First-principles data

Within PBEsol, the band of the antisymmetric In-O stretch of OH bonded to In (one mode per cell) at the reacting site before the step In-O-H* + HfCl4 → In-O-HfCl3* + HCl (earlier: InMe3 binds at O-H and loses Me as CH4, then H2O replaces the grafted group's Me with OH, releasing CH4 (twice)) on hydroxylated (101) face of α-cristobalite SiO₂ with 4.9 OH nm⁻² present as single silanols (1.6 nm² cell) (remark: such values missed their lab check in r2SCAN+rVV10) is found to have a wave number (harmonic) of 560 cm^-1.